DFT results

Nb2AuAl3 [P63/mmc], (11-22) surface; DFT-r2SCAN; E$_{vac}$ − E$_F$ 4.3 eV
Mn$_2$Fe$_3$Al$_4$(010) surface [C2/m]; DFT-r2SCAN; E$_{vac}$ − E$_F$ 4.6 eV
Zr$_5$N$_2$(201) surface [C2/c]; DFT-PBEsol; E$_{vac}$ − E$_F$ 3.0 eV
La$_3$Zn$_{11}$(100) surface [Immm]; r2SCAN+rVV10; E$_{vac}$ − E$_F$ 3.9 eV
La$_3$Sn(111) surface [Pm$\bar{3}$m]; DFT-r2SCAN; E$_{vac}$ − E$_F$ 3.1 eV
Ba$_2$MgAl$_7$(112) surface [P$\bar{4}$m2]; r2SCAN+rVV10; E$_{vac}$ − E$_F$ 3.6 eV
V$_5$Ge(100) surface [Cmmm]; DFT-r2SCAN; E$_{vac}$ − E$_F$ 4.9 eV
Ni$_3$PtGe$_4$(001) surface [P2$_1$/m], without spin polarization; DFT-r2SCAN; E$_{vac}$ − E$_F$ 4.8 eV
Ta4Ir [I4/m], (211) surface; DFT-r2SCAN; E$_{vac}$ − E$_F$ 3.7 eV
BaPd$_2$As$_2$(112) surface [P4/mmm]; DFT-r2SCAN; E$_{vac}$ − E$_F$ 3.4 eV
Ag$_4$TeSe$_5$(321) surface [I4/m]; DFT-r2SCAN; E$_{vac}$ − E$_F$ 5.3 eV
ZnZr8N4 [I4/m], (100) surface; DFT-PBEsol; E$_{vac}$ − E$_F$ 3.5 eV